{"compound": "trigonal Ti3SiCN", "space_group": "P-3m1", "system": "Ge_C center, 1 in 8", "method": "PBEsol", "density of states within about 0.4 eV of the Fermi level [states/eV per atom]": 0.378}
{"compound": "trigonal Pd3Au4AgSn8", "space_group": "P-3m1", "system": "Ag_Au (q = 0) center (next to 2 Pd and 6 Sn), 48-atom cell", "method": "r2SCAN", "mean outward shift of the defect site's first shell of neighbours [Å]": 0.009, "largest shift of a host atom [Å]": 0.023}